With HISS + transition-state theory with a kT/h prefactor, we obtain for a Si dangling bond (backed by three O) near the interface of SiO2 on Si0.75Ge0.25(001) strained to Si (3.6 Å into the amorphous SiO2 from interface 2, total charge +1, reaction: Si-H → bare Si + H on a nearby anion) (remark: one path at one site in one model; a carrier stays in the bands, so the reacting atoms have another charge; the same calculation in HSE06 missed its lab check) a log10 of the zero-point-corrected forward rate per second (at 125 °C) of -37.7, a log10 of the zero-point-corrected forward rate per second (at 400 °C) of -16.8, a log10 of the zero-point-corrected reverse rate per second (at 125 °C) of -2.1 and a log10 of the zero-point-corrected reverse rate per second (at 400 °C) of 4.3. Calculations on the Rh-F pair (Rh on Cu's site and F on Cu's site) in Cu (space group Fm-3m) (108-site supercell) with RPBE on rescaled r2SCAN geometries (remark: not checked against measurements; only an order of magnitude, with no vibrational entropy) yield a log10 of the equilibrium pairing constant (the pairs' concentration over the product of the lone atoms', all per host atom, in dilute solution at 100 °C) of 0.4 and a log10 of the equilibrium pairing constant (the pairs' concentration over the product of the lone atoms', all per host atom, in dilute solution at 400 °C) of 0.4. Calculations on the gas-phase ligand-exchange reaction TiHBr₃ + BH₃ → TiH₂Br₂ + BH₂Br with r2SCAN-D4//ωB97X-D3(BJ) (remark: not checked against measurements) yield a reaction enthalpy at 298 K of 116.6 kJ/mol. Calculations on interstitial Si in MgZn3Se4 (space group P-43m) (an ordered alloy) with HSE (remark: a lower state may be missing; a charge may not be stable; this method missed its lab check on levels) yield a zero phonon line (hole capture at charge +1) of 1.55 eV, a relaxation energy (hole capture at charge +1) of 1.18 eV, a mean phonon energy (hole capture at charge +1) of 17 meV, a lower bound on the Huang Rhys factor (hole capture at charge +1) of 68.5 and a classical barrier to nonradiative capture (hole capture at charge +1) of 0.03 eV. Calculations on the gas-phase abstraction Cu(P(CH3)3)Cp + H → Cu(P(CH2)(CH3)2)Cp + H2 with PW6B95-D3(BJ)//ωB97X-D3(BJ) (remark: the same calculation in ωB97M-V missed its lab check on transition metals' reaction enthalpies) yield a reaction enthalpy at 298 K of -17.5 kJ/mol. Calculations on a C atom (in C4CrO4; bonded to O and Cr, and to Rh of the surface; C-O 1.21 Å, C-Cr 1.90 Å, C-surface Rh 2.10 Å) of reacted Cr(CO)6 (split into C4CrO4 (on Rh) and 2 × CO (on Rh)) on uncovered (111) face of rhodium (at a coverage of 1.01/nm²) with r2SCAN ΔSCF on r2SCAN+rVV10 geometries (remark: its lab check passed, but had no case like this; other products may be lower) yield a core-level C 1s binding energy (from the Fermi level, calibrated to one measured line) of 285.19 eV. Calculations on the reaction HBr(g) → HBr(surface, split or whole) on initially clean GaN(101̄0) with 2.0 adsorbed HBr molecules per nm² (cell area 0.99 nm²) with HSE06//r2SCAN+rVV10 (remark: not checked against measurements) yield a mean reaction energy (from zero up to this coverage) of -3.24 eV and a mean reaction energy (from 1.0 per nm² up to this coverage) of -3.41 eV. With HSE, we obtain for Cl on O's site next to interstitial F in monoclinic ZrO2 (space group P21/c) (in its lowest form at each charge) (remark: not checked against measurements) a transition level above valence band (0/-1) of 5.01 eV, a pressure coefficient of the transition level's height above the valence band (0/-1) of 12 meV/GPa and a pressure coefficient of the transition level's depth below the conduction band (0/-1) of -15 meV/GPa. Calculations on an O atom (bonded to 2 In and 1 Ga; 2.83 Å from the defect) at an O vacancy with one H 3.9 Å away (charge -1; as H on metal; the missing O was bonded to 1 In, 2 Ga and 1 Zn; the metals nearest to the vacant site are Zn at 1.5 Å, Ga at 1.8 Å, Ga at 2.1 Å, Zn at 2.6 Å and In at 3.6 Å) in amorphous 2:3:1 indium-gallium-zinc oxide with r²SCAN (remark: such values missed their lab check; a learned potential made the glass; metals trap two of the electrons, and in HSE06 such forms are almost never as stable as charge +1) yield a quadrupole coupling C_Q of ¹⁷O of 5.65 MHz and a field-gradient asymmetry η of 0.35. Calculations on the Sn_Bi defect in BiSbTe₃ (space group P2/m) (alloy with ordered site occupancies) with r2SCAN+rVV10 with HSE06 band edges (remark: this method missed its lab check) yield a highest stable charge of 0.00 e and a lowest stable charge of -1 e. With GGA-PBEsol, we obtain for the band of the antisymmetric N-C stretch of CH3 bonded to N (one mode per cell) at the reacting site after the step SiMe3(NMe2) → SiMe3* + NMe2* on bare GaAs(110) (1.4 nm² cell) (remark: not checked against measurements; the product may have lower forms; rough, from few k-points) an infrared intensity (per cell, summed over both in-plane directions) of 190 km/mol. Calculations on an O atom (bonded to 1 In and 3 Zn; 3.40 Å from the defect) at an O vacancy (charge 0; the missing O was bonded to 4 Zn; nearest metals Zn at 1.6 Å, Zn at 1.8 Å, Zn at 1.9 Å, Zn at 2.6 Å and Ga at 3.5 Å) in amorphous 1:3:6 indium-gallium-zinc oxide with HSE06 on r2SCAN geometries (remark: such values missed their lab check; a learned potential made the glass) yield a quadrupole coupling C_Q of ¹⁷O of 1.76 MHz. Calculations on the gas-phase oxygen transfer NbCp(CO)3 + N2O → NbOCp(CO)3 + N2 with transition-state theory with Eckart tunneling on ωB97M-V//ωB97X-D3(BJ) (remark: this method missed its lab check on rates; overstated, as the saddle lies below the reactants; a far lower saddle may exist) yield a log10 of the reaction probability per collision (100 °C, high-pressure limit) of 0.0, a log10 of the reaction probability per collision (200 °C, high-pressure limit) of -0.1, a log10 of the reaction probability per collision (300 °C, high-pressure limit) of -0.4 and a log10 of the reaction probability per collision (400 °C, high-pressure limit) of -0.7. With rev-vdW-DF2, we obtain for the band of the skeletal bend at CH bonded to two C and Ru (mixed with the bend of CH bonded to two C and Ru; skeletal bend at Ru bonded to five C and four Mo; the higher in wavenumber of 2 such; 2 modes per cell) at the reacting site after the step RuCp2 → Ru(C5H5)* + C5H5* on uncovered (110) face of molybdenum (simulation cell of 1.1 nm²) (remark: such values missed their lab check in r2SCAN+rVV10; the product may have lower forms) a harmonic wavenumber (intensity-weighted mean) of 809 cm-1. With r²SCAN, we obtain for InP (space group P63mc) (wurtzite structure, in tension along [2-1-10], other stresses relaxed) (remark: on a k-mesh that may miss the band edges) a computed band gap (at 12.5% tensile strain) of 0.61 eV, a computed band gap (at 15% tensile strain) of 0.61 eV, a computed band gap (at 17.5% tensile strain) of 0.46 eV, a computed band gap (at 20% tensile strain) of 0.32 eV, a computed band gap (at 22.5% tensile strain) of 0.17 eV and a computed band gap (at 25% tensile strain) of 0.00 eV. Calculations on Al(CH₃)Cl(ads) on RuAl(110) with Al/Ru termination with RPBE//rev-vdW-DF2 (remark: the same calculation in rev-vdW-DF2 missed its lab check) yield a formation energy (against Al(s), CH4(g), HCl(g) and H2(g)) of -1.54 eV. With ωB97M-V//r2SCAN+rVV10, we obtain for Ta(NtBu)(NEt2)3 adsorbed on hydroxylated β-Ga2O3(010), with 5.8 terminal OH and 5.8 bridging OH per nm² (coverage 0.49 per nm², reacted: TaC16H40N4 (with H from the surface, on O)) (remark: not checked against measurements; other products may be lower) a reactive adsorption energy from the gas (negative if exothermic) of -2.24 eV. Calculations on Ge(110), each top Ge atom capped by one H, after adsorption of 4.4 HF nm⁻² (cell area 1.36 nm²) with r2SCAN+rVV10 (remark: a rebuilt layer, which a real surface needn't reach) yield a mean Bader charge before the modification (lifted surface Ge bonded to 1 H of the added atoms) of 0.31 e and a mean Bader charge after the modification (lifted surface Ge bonded to 1 H of the added atoms) of 1.00 e. Calculations on a regular Al-O bond near the interface of Al₂O₃ on As-terminated In₀.₅Ga₀.₅As(001) (1.0 Å into the amorphous Al2O3 from interface 1, the upper As-terminated (001) face of In0.5Ga0.5As against Al2O3, total charge 0, reaction: Al-O + NH3 → Al-NH2 + H-O) with HISS + transition-state theory with a kT/h prefactor (remark: one path at one site in one model; the bonds that change differ from those named; an end point may not be fully relaxed; the products have a lower arrangement; not checked against measurements) yield a log10 of the zero-point-corrected reverse rate per second (at 125 °C) of 9.7 and a log10 of the zero-point-corrected reverse rate per second (at 400 °C) of 11.2. With r2SCAN with HSE06 band edges, we obtain for the Pᵢ defect in Zn₇MgSe₈ (space group F4̄3m) (alloy with ordered site occupancies) (remark: a lower state may be missing; a further charge may be stable) a lowest stable charge of -1 e. With r2SCAN+rVV10, we obtain for a regular Sn-Al bond with added 2 H near the interface of amorphous Al2O3 on SnO(001) (0.7 Å deep in SnO, measured from interface 1) (remark: one site in one model; the passivant doesn't stay bonded at the defect; the defect moves or rebonds away from this site; not checked against measurements) a binding energy (positive if bound) relative to 2 free H atoms (Fermi level at the VBM of SnO) of 4.99 eV, a binding energy (positive if bound) relative to 2 free H atoms (Fermi level at mid-gap of SnO) of 4.99 eV and a binding energy (positive if bound) relative to 2 free H atoms (Fermi level at the CBM of SnO) of 4.99 eV. With r2SCAN+rVV10, we obtain for a shorted FeCAP made of (111)-oriented Pca21 ZrO₂ and Ru(0001) electrodes (6 cation planes thick, hcp Ru strained to fit the film, abrupt single-domain model, polarization counted from cubic fluorite, with 1/2 H added for each outermost cation at its top interface, polarized away from the top interface, planes counted from the interface that the polarization points away from) (remark: not checked against measurements) a density of states at the Fermi level in cation plane 1 of 0.015 per eV per cation, a density of states at the Fermi level in cation plane 2 of 0.00086 per eV per cation, a density of states at the Fermi level in cation plane 3 of 6.5e-05 per eV per cation, a density of states at the Fermi level in cation plane 4 of 0.00027 per eV per cation, a density of states at the Fermi level in cation plane 5 of 0.0051 per eV per cation and a density of states at the Fermi level in cation plane 6 of 0.10 per eV per cation. Calculations on Ca on Al's site next to interstitial H in wurtzite AlN (space group P63mc) (charge 0, Cs symmetry, local vibrational mode: the highest of 3, mainly a stretch of N-H) with RPBE at r2SCAN's lattice yield a harmonic wavenumber of 3267 cm-1. Calculations on the reaction Ni(CH2CHCH2)2* → Ni(CH2CHCH2)* + CH2CHCH2* on Al/Ni-terminated NiAl(110) precovered with 2.1 CH2CHCH2 per nm² (0.94 nm² cell) with rev-vdW-DF2 (remark: this method missed its lab check on clean surfaces' barriers) yield an activation barrier from the adsorbed reactant of 0.36 eV, an energy of the transition state relative to the gas-phase reactant of -0.43 eV and an energy of the transition state less that on the clean surface, both relative to the gas of 0.41 eV.